{"formula": "reaction TaF5* + Al* → TaF4* + AlF* on Al-terminated Al3Ta(110) precovered with 17.2 Al per nm²", "case": "surface cell area 1.4 nm²", "xc": "optB88-vdW//rev-vdW-DF2", "remark": "the same calculation in rev-vdW-DF2 missed its lab check on clean surfaces' barriers; the barrier may be too low, as DFT didn't follow the whole path; a lower minimum lies just before the saddle; DFT didn't follow the whole path", "activation barrier from the separately adsorbed reactants [eV]": 0.30}
{"formula": "reaction Ru(CH2CHCHCH2)(PhEt)* + O* → Ru(PhEt)* + CH2CHCHCH2O* on Ru(10-11)", "case": "PhEt: ethylbenzene", "xc": "optB88-vdW//rev-vdW-DF2", "remark": "the same calculation in rev-vdW-DF2 missed its lab check; an adsorbate's ring lies on the surface, and has nearly left its metal; the barrier may be far too high, as the path may not begin at the reactant's lowest pose; an earlier saddle may be higher", "activation barrier from the separately adsorbed reactants [eV]": 2.06}
{"formula": "reaction ScCl3* + H* → ScCl2* + HCl* on Sc/Si-terminated ScSi(010) (axes c < a < b)", "xc": "r2SCAN+rVV10//rev-vdW-DF2", "remark": "the same calculation in rev-vdW-DF2 missed its lab check; freeing the products takes more than this barrier; the path's real top is probably higher; only an estimate, as no saddle converged; a reactant or product has no intact minimum", "activation barrier from the separately adsorbed reactants [eV]": 3.18}
{"formula": "SiF* + H* → HF* + Si* on Rh(100)", "xc": "optB88-vdW//rev-vdW-DF2", "remark": "the same calculation in rev-vdW-DF2 missed its lab check", "activation barrier from the separately adsorbed reactants [eV]": 2.19}
{"formula": "the reaction Hf(N(CH3)2)3(NH)* + H* → Hf(N(CH3)2)2(NH)* + HN(CH3)2* on Hf/N-terminated HfN(100)", "xc": "RPBE//rev-vdW-DF2", "remark": "a much lower path may exist", "activation barrier from the separately adsorbed reactants [eV]": 2.25}
{"formula": "MoI4* + Si* → MoI3* + SiI* step on Si-terminated tetragonal MoSi2(112) bearing a Si precoverage of 16.9 atoms per nm²", "case": "surface cell area 1.24 nm²", "xc": "RPBE//rev-vdW-DF2", "remark": "the surface itself rearranges; the layer rearranges into a lower form than its reference; the layer has a lower arrangement that the search missed; the barrier may be too high, as the path starts above the reactants' lowest state", "activation barrier from the separately adsorbed reactants [eV]": 1.04}
{"formula": "reaction MoH2Cp2* + H* → MoHCp2* + H2* on Si-terminated Mo5Si3(110)", "xc": "RPBE//rev-vdW-DF2", "remark": "a lower path, on which other bonds change too, may exist", "activation barrier from the separately adsorbed reactants [eV]": 1.59}
{"formula": "*CH2C(O)O + *O → *CHC(O)O + *OH on Ir(100)", "xc": "RPBE//rev-vdW-DF2", "activation barrier from the separately adsorbed reactants [eV]": 1.26}
{"formula": "reaction Mo(PhMe)2* + O* → Mo(cyclo[C(CH2)CHCHCHCHCH])(PhMe)* + OH* on Mo(110) precovered with 9.1 O per nm²", "case": "surface cell area 1.75 nm²", "xc": "r2SCAN+rVV10//rev-vdW-DF2", "remark": "the same calculation in rev-vdW-DF2 missed its lab check on clean surfaces' barriers; includes a transfer of charge that depends on the cell, and is probably overstated; the barrier may be too high, as the path starts above the reactants' lowest state", "activation barrier from the separately adsorbed reactants [eV]": 1.80}
{"formula": "NH2(a) + O(a) → NH(a) + OH(a) on Ni2Al3(10-11) (Al-terminated)", "xc": "RPBE//rev-vdW-DF2", "activation barrier from the separately adsorbed reactants [eV]": 1.20}
{"formula": "reaction Pt(MeCp)(CH3)3* + H* → Pt(CH3)3* + MeCpH* on Pt(111)", "case": "MeCpH: 1-methylcyclopentadiene", "xc": "rev-vdW-DF2", "remark": "this method missed its lab check; only an estimate, as no saddle converged", "activation barrier from the separately adsorbed reactants [eV]": 0.76}
{"formula": "Al(C2H5)3* + CuCl* -> Al(C2H5)3Cl* + Cu* on Al/Cu-terminated η2 CuAl (001) (lattice parameters b < c < a)", "xc": "RPBE//rev-vdW-DF2", "remark": "only an estimate, as no saddle converged", "activation barrier from the separately adsorbed reactants [eV]": 0.92}
{"formula": "the reaction Ni(CH2CHCH2)2* + H* → Ni(CH2CHCH2)* + CH3CHCH2* on Ni/Si-terminated NiSi(010) (axes b < a < c)", "xc": "r2SCAN+rVV10//rev-vdW-DF2", "remark": "the same calculation in rev-vdW-DF2 missed its lab check; a much lower path may exist; only an estimate, as no saddle converged", "activation barrier from the separately adsorbed reactants [eV]": 2.29}
{"formula": "the reaction ZrHF3* + H* → ZrF3* + H2* on Al-terminated D023-ZrAl3(110)", "xc": "optB88-vdW//rev-vdW-DF2", "remark": "the same calculation in rev-vdW-DF2 missed its lab check; the saddle is mainly another motion than the bond's breaking", "activation barrier from the separately adsorbed reactants [eV]": 1.38}
{"formula": "RuF* + H* → Ru* + HF* on RuAl(110) (mixed Al/Ru termination)", "xc": "optB88-vdW//rev-vdW-DF2", "remark": "the same calculation in rev-vdW-DF2 missed its lab check; the saddle is only one stage's, and another may be higher; DFT didn't follow the whole path", "activation barrier from the separately adsorbed reactants [eV]": 1.68}
{"formula": "reaction Ti(N(CH3)2)4* + H* → Ti(N(CH3)2)3* + HN(CH3)2* on Si/Ti-terminated Ti5Si3(0001)", "xc": "rev-vdW-DF2", "remark": "this method missed its lab check; the program warned about an electronic state; an H atom lies under the surface at this top, so a lower path may exist; a much lower path may exist; only an estimate, as no saddle converged", "activation barrier from the separately adsorbed reactants [eV]": 1.89}